HSE06 + SOC run on InGa₂F₉ in P321, holes (remark: The holes are so heavy that they may hop rather than move in bands, which the calculation assumes) finished: (PF/τ)_max (300 K) = 11 ×10¹⁰ W/(m K² s), (PF/τ)_max (600 K) = 12 ×10¹⁰ W/(m K² s), (PF/τ)_max (900 K) = 11 ×10¹⁰ W/(m K² s)
r²SCAN run on ScIn₃S₆ in R3, absolute temperature 300 K finished: a-axis κ_ph within one 100 nm crystallite = 1.7 W/mK, lattice thermal conductivity along the b axis within a single 100 nm grain = 1.7 W/mK, lattice thermal conductivity along the c axis within a single 100 nm grain = 1.9 W/mK